Computed values

Formula	Symmetry	Method	Remark	Energy of mixing from ZnTa2N4 and ZnNb2N4 in the Fd-3m structure [meV/atom]
orthorhombic ZnTaNbN4	Imma, orthorhombic	WC	doubtful: the cell and its end members may not have kept one structure	0.879